* bare Co(0001), Si atom (bonded to 3 H and N, and to 2 Co of the surface) of intact adsorbed trisilylamine, coverage 1.19 per nm²: r2SCAN+rVV10 (remark: at best metastable, as a reacted form is lower) shortest Si-H bond distance 1.49 Å, maximum bond distance r_max(Si–H) 1.69 Å, Si–N bond length 1.79 Å, Si–Co(surf) bond length 2.30 Å, height z (z = 0 at the top heavy atom of the adsorbate-free surface) 1.9 Å
* OH/4H-SiC(0001) (1 OH on every top-layer Si), Si atom (in SiH3; bonded to 3 H, and to O of the surface) of the adsorbed product of the step O-H* + SiH3(NiPr2) → O-SiH3* + HNiPr2, surface concentration Γ = 1.02 nm⁻²: r2SCAN+rVV10 (remark: an idealized termination; the product may have lower forms) shortest Si-H bond distance 1.47 Å, maximum bond distance r_max(Si–H) 1.49 Å, Si–O(surf) bond length 1.62 Å, height z (z = 0 at the top heavy atom of the adsorbate-free surface) 1.6 Å
* bare m-HfO2(-111) surface, Si atom (bonded to 4 H, and to O of the surface) of intact adsorbed SiH4, surface concentration Γ = 0.76 nm⁻²: r2SCAN+rVV10 (remark: at best metastable, as a reacted form is lower) shortest Si-H bond distance 1.48 Å, maximum bond distance r_max(Si–H) 1.65 Å, Si–O(surf) bond length 1.73 Å, height z (z = 0 at the top heavy atom of the adsorbate-free surface) 1.1 Å